Calculated properties

C7H7CoNO6 in C2/c / r2SCAN+rVV10 / average electron effective mass: 4.10 m_e
Rb2Li2US4 in C2/m / r2SCAN+rVV10 / average electron effective mass: 34.00 m_e
KNaTaCl6 in P-31c / r2SCAN+rVV10 / average electron effective mass: 5.60 m_e
C22H20N6O10Zn in P-1 / r2SCAN+rVV10 / average electron effective mass: 2.50 m_e
Cs2ZnHfS4 in Fddd / r2SCAN+rVV10 / average electron effective mass: 1.20 m_e
calcium magnesium selenide CaMgSe2 in R-3m / r2SCAN / average electron effective mass: 0.45 m_e
potassium ytterbium magnesium phosphide K2YbMgP2 in P-4m2 / r2SCAN+rVV10 / average electron effective mass: 0.49 m_e
francium platinum oxide Fr3PtO4 in I4/mmm / r2SCAN / average electron effective mass: 4.30 m_e